Calculated properties

We ran SevenNet-l3i5 (machine-learned potential) on cubic TiPdNiAl (F-43m) and found that its formation energy is -0.68 eV/atom. We ran r²SCAN on tetragonal BaSrBiF2 (I4mm) (remark: doubtful: it includes the strain energy of another functional's geometry) and found that its formation energy is -2.91 eV/atom.